With r²SCAN, we obtain for CFe$_3$Pd (Pm$\bar{3}$m) a net magnetization of 1.75 Bohr magnetons per atom.